Calculated properties

LDA gives wurtzite CdO in P63mc (+4.5% biaxial strain in the (10-10) plane, other dimensions held) a lowest optical phonon frequency at Γ (imaginary shown as negative) of 59.52 cm^-1.

PBEsol predicts that Pb4SnSe2Te3 in No. 160 (biaxially strained by -4.5% in the (0001) plane, cell otherwise fixed) has an E(ε) − E(0) of 46.28 meV per atom and an average in-plane normal stress (+ tensile, − compressive) of -5.874 GPa.

r²SCAN predicts that CdZn7Se2Te6 in Pmm2 has an ε(0) of 10.6.

PBEsol+D3(BJ) predicts that Ba2MgAl2O6 in R-3m has a mean clamped-ion dielectric constant of 3.822, a mean long-wavelength refractive index of 1.955 and a birefringence (ne − no) of 0.022.

r²SCAN gives AlB2-type VB2 in P6/mmm (+1.5% shear strain between [0001] and [1-100]) a lowest optical phonon frequency at Γ (imaginary shown as negative) of 467.0 cm^-1.

r²SCAN predicts that V4NiPd in No. 65 (under biaxial strain of -1.5% in the (001) plane) has a density of electronic states g(E) within roughly 0.2 eV on either side of the Fermi level of 0.971 states/eV per atom, an E(ε) − E(0) of 2.954 meV per atom and an average in-plane normal stress (+ tensile, − compressive) of -2.261 GPa.

PBEsol predicts that ScMn2Si2 in No. 139 (fixed ErMn2Si2 cell) (remark: without LO-TO splitting) has an ω_max(Γ) of 431 cm^-1.

HSE06 gives InAl4P2Sb3 in R3m (at 4 GPa) an average volume per atom of 25.2 A^3/atom.

LDA gives AlRhF6 in No. 148 an average volume per atom of 10.5 A^3/atom.

LDA gives W10CuAg in No. 71 (remark: doubtful: it includes the strain energy of another functional's geometry) an enthalpy of mixing ΔH_mix from the Cmmm end members W5Ag and W5Cu of 0.122 meV per atom.

WC predicts that SnGe2O6 in No. 162 has an average electron effective mass of 0.19 mₑ.

rMGGAC gives Li3TaTe4 in P-43m an average electron effective mass of 1.38 mₑ.